Simulation summary

monoclinic Cu7 Hg3 (C2/m, no. 12), +3% [001] uniaxial strain
functional: GGA-PBEsol
remark: doubtful
energy relative to the unstrained cell: 2.962 meV/atom

Ru2CuAl (P4/mmm)
functional: vdW-DF-C09
bulk modulus: 234 GPa

orthorhombic Al3 Nb1 Ru3 Ti1 (Pmm2, no. 25)
functional: HSE06
remark: doubtful: it includes the strain energy of another functional's geometry
energy of formation: -0.5 eV per atom

orthorhombic Ge2 Ni1 (Cmce, no. 64), +0.75% shear, axes [100] and [010]
functional: r²SCAN
density of states within about 0.4 eV of the Fermi level: 0.353 states/eV per atom
energy relative to the unstrained cell: 0.087 meV/atom
shear stress: 0.272 GPa